Calculated properties

cotunnite-type CaH2 in Pnma (-2.4% biaxial strain in the (010) plane) was studied in PBE, where its strain energy equals 4.356 meV/atom and its mean biaxial stress (tension positive) equals -2.470 GPa. orthorhombic Co1 Fe4 Ni1 in Amm2, no. 38 (+0.75% shear deformation between [010] and [100]) was studied in MACE-MPA-0 (machine-learned potential), where its strain energy equals 0.269 meV/atom and its stress in shear equals 0.974 GPa. trigonal ordered Cd0.2Zn0.8S in P3m1, no. 156 (+1% isotropic strain within the (0001) plane) was studied in Stillinger-Weber (force field), where its strain energy equals 1.701 meV/atom and its mean biaxial stress (tension positive) equals 1.350 GPa. Within PBEsol, Ga5Al3As2Sb6 in Pm (+1.6% uniaxial strain along [010]) is found to have a strain energy of 1.521 meV/atom and a uniaxial stress (+ tensile, − compressive) of 1.171 GPa. orthorhombic ordered Ba0.5Sr0.5ZrO3 in Pmm2, no. 25 (-1% [100] uniaxial strain) was studied in PBEsol, where its strain energy equals 1.354 meV/atom and its uniaxial stress (+ tensile, − compressive) equals -2.773 GPa. Within rigid-ion Morse (force field), trigonal Co1 O6 Zn5 in P3m1, no. 156 (+1% isotropic strain within the (0001) plane) is found to have a strain energy of 1.251 meV/atom and a mean biaxial stress (tension positive) of 1.677 GPa. monoclinic Ge2 N4 Si1 in Cc, no. 9 (+0.75% isotropic strain within the (001) plane) was studied in PET-OMAD-S (machine-learned potential), where its strain energy equals 1.663 meV/atom and its mean biaxial stress (tension positive) equals 3.236 GPa. Within MACE-MPA-0 (machine-learned potential), hexagonal ordered InGa0.5Al0.5O3 in P-6m2, no. 187 ((0001)-plane biaxial strain: +2%, cell clamped out of plane) is found to have a strain energy of 10.94 meV/atom and a mean biaxial stress (tension positive) of 7.159 GPa. Within rigid-ion Morse (force field), monoclinic ordered Ge0.25Si0.75O2 in C2, no. 5 (+1.6% [010] uniaxial strain) is found to have a strain energy of 0.452 meV/atom and a uniaxial stress (+ tensile, − compressive) of 0.609 GPa. hexagonal Cd1 Hf1 Rb2 Se4 in P-6m2, no. 187 ((0001)-plane biaxial strain: +1.5%, cell clamped out of plane) was studied in rev-vdW-DF2, where its strain energy equals 3.535 meV/atom and its mean biaxial stress (tension positive) equals 1.036 GPa. monoclinic Ga3 O6 Sc1 in Cm, no. 8 (+3% isotropic strain within the (001) plane) was studied in PBEsol, where its strain energy equals 18.51 meV/atom and its mean biaxial stress (tension positive) equals 8.948 GPa. Ga3AsSb2 in I-4m2 (+1.5% biaxial strain in the (001) plane) was studied in PBEsol (remark: doubtful), where its strain energy equals 2.938 meV/atom. Ga3Al3N5P in Cm (+3% biaxial strain in the (001) plane, other dimensions held) was studied in PBEsol, where its strain energy equals 23.87 meV/atom and its mean biaxial stress (tension positive) equals 9.881 GPa. cubic cobalt monoaluminide in P213, no. 198 (+0.5% [001] uniaxial strain) was studied in SevenNet-l3i5 (machine-learned potential), where its strain energy equals 0.176 meV/atom and its uniaxial stress (+ tensile, − compressive) equals 0.921 GPa. Within PET-OMat-S (machine-learned potential), tetragonal Ge2 Pb1 Si1 in P-4m2, no. 115 (+1.2% [100] uniaxial strain) is found to have a strain energy of 0.655 meV/atom and a uniaxial stress (+ tensile, − compressive) of 0.719 GPa. Within PBE, tetragonal ordered ZnS0.5Se0.5 in P-4m2, no. 115 (+1.6% isotropic strain within the (110) plane) is found to have a strain energy of 2.402 meV/atom and a mean biaxial stress (tension positive) of 1.232 GPa. V3MoNi8 in C2/m (+2.4% shear strain between [001] and [010]) was studied in MACE-MPA-0 (machine-learned potential), where its strain energy equals 2.742 meV/atom and its stress in shear equals 3.114 GPa. Within PBE, monoclinic Ge1 N2 O1 Si1 in P21, no. 4 (+1.2% isotropic strain within the (001) plane) is found to have a strain energy of 2.800 meV/atom and a mean biaxial stress (tension positive) of 2.876 GPa. tetragonal La1 Li1 O7 V2 in I-4m2, no. 119 (+3% [110] uniaxial strain) was studied in PET-OMat-S (machine-learned potential), where its strain energy equals 6.181 meV/atom and its uniaxial stress (+ tensile, − compressive) equals 5.522 GPa. Within rVV10, monoclinic ordered Sn0.5Ge0.5Se0.875Te0.125 in Pm, no. 6 (+1% [100] uniaxial strain) is found to have a strain energy of 0.175 meV/atom and a uniaxial stress (+ tensile, − compressive) of 0.193 GPa. tetragonal Cd1 Ge1 S2 in I4/mcm, no. 140 ((001)-plane biaxial strain: +3.6%, cell clamped out of plane) was studied in revTPSS (remark: doubtful: it includes the strain energy of another functional's geometry), where its strain energy equals 0.863 meV/atom. Within MACE-MPA-0 (machine-learned potential), orthorhombic Al4 Co1 Cu2 Pt1 in Cmmm, no. 65 ((100)-plane biaxial strain: +2%, cell clamped out of plane) (remark: doubtful: it relaxed to a cell whose proportions differ from the given one's by over 8%) is found to have a strain energy of 9.724 meV/atom and a mean biaxial stress (tension positive) of 5.565 GPa. Within PET-MAD-S 1.6 (machine-learned potential), trigonal N6 Nb3 Ta2 Ti1 in P3m1, no. 156 (-1.6% isotropic strain within the (0001) plane) is found to have a strain energy of 11.35 meV/atom and a mean biaxial stress (tension positive) of -11.03 GPa. C15 LaNi2 in Fd-3m (-1% biaxial strain in the (110) plane) was studied in PET-OMat-S (machine-learned potential), where its strain energy equals 1.236 meV/atom and its mean biaxial stress (tension positive) equals -1.228 GPa. hexagonal ordered Ge0.25Si0.75 in P-6m2, no. 187 (-0.75% isotropic strain within the (11-20) plane) was studied in GFN1-xTB (tight binding), where its strain energy equals 1.305 meV/atom and its mean biaxial stress (tension positive) equals -1.231 GPa. La5Si5I3 in C2/m (-3% biaxial strain in the (001) plane, other dimensions held) was studied in PET-OMat-S (machine-learned potential), where its strain energy equals 18.44 meV/atom and its mean biaxial stress (tension positive) equals -3.590 GPa. cadmium germanium diphosphide chalcopyrite (-1.5% [100] uniaxial strain) was studied in r2SCAN, where its strain energy equals 1.195 meV/atom and its uniaxial stress (+ tensile, − compressive) equals -1.093 GPa. tetragonal Cu1 K1 N2 V1 in P-4m2, no. 115 ((001)-plane biaxial strain: -1.5%, cell clamped out of plane) was studied in SevenNet-0 (machine-learned potential), where its strain energy equals 3.262 meV/atom and its mean biaxial stress (tension positive) equals -2.436 GPa. trigonal Ge1 Pt6 Si2 in P31m, no. 157 (+1.5% isotropic strain within the (0001) plane) was studied in PET-MAD-S 1.6 (machine-learned potential), where its strain energy equals 2.634 meV/atom and its mean biaxial stress (tension positive) equals 1.833 GPa. marshite (copper monoiodide) (-1.5% isotropic strain within the (111) plane) was studied in PET-OMAD-S (machine-learned potential), where its strain energy equals 3.126 meV/atom and its mean biaxial stress (tension positive) equals -1.268 GPa. orthorhombic Ag9 Au1 In2 in Cmmm, no. 65 (-1.6% [100] uniaxial strain) was studied in PBEsol (remark: doubtful), where its strain energy equals 2.091 meV/atom. Within PET-OMat-S (machine-learned potential), Y2GeSnO7 in Cm (-1.5% biaxial strain in the (010) plane) is found to have a strain energy of 3.435 meV/atom and a mean biaxial stress (tension positive) of -2.375 GPa.